First-principles data

Compound & Space group & Method & Result \\
\hline
Ta$_{2}$Pd$_{3}$RhAl$_{2}$ & I4mm, #107 & DFT-r2SCAN & calculated energy band gap 0.00 eV \\
Al$_{6}$PAs$_{5}$ & P$\bar{4}$m2, #115 & DFT-PBEsol & heat of formation -0.46 eV atom⁻¹ \\